Computed values

(0001)-oriented wurtzite-phase ZnO, surface-hydroxylated to 5.6 bridging OH groups/nm², Cl atom (bonded to Zn of the surface) of reacted Si2Cl6 (split into Cl5Si2 (on O) and Cl (on Zn)), adsorbed at an areal density of 0.92/nm²
functional: r2SCAN+rVV10
remark: the slab has an unscreened polarization field; other products may be lower
Cl–Zn bond length to the surface: 2.40 Å
vertical position with respect to the top non-H surface atom prior to adsorption: 0.6 Å